First-principles data

Q: What does GGA-PBEsol give for Zr3Pd4As4 in I-42m?
A: The volume per atom is 19.8 A^3/atom.